First-principles data

Nb-Au-Sn compound Nb₁₂AuSn₃ in #47
functional: r²SCAN
maximum ρλ over the transport axes: 22.7 ×10⁻¹⁶ Ω m²
transport spin polarization Pt: -2 %

strontium lead hydride (Sr₃PbH₂) in #63
functional: r2SCAN shifted to the HSE06 gap + spin-orbit coupling
real part of the refractive index for E ∥ a at 589 nm: 2.73
real part of the refractive index for E ∥ b at 589 nm: 3.21
refractive index along the c axis at 589 nm: 3.35